DFT (PBEsol) gives a (10-10) film of PdAuSb$_2$ (~15 Å thick) a cell parameter a of 4.258 Å, a b-axis lattice constant of 5.529 Å, an average nearest-neighbor distance of 2.724 Å and a geometric thickness (center to center of the outermost atoms) of 13.09 Å. DFT (r2SCAN) predicts that Sr substituting for Ba in BaCaZn [P4/mmm] (12.5% Sr) has a cell parameter a of 3.904 Å, a unit-cell edge length c of 14.23 Å, a ⟨d$_{NN}$⟩ (dopant site, 4-fold coordination) of 3.320 Å and a relative change in volume per atom of -1.446 %.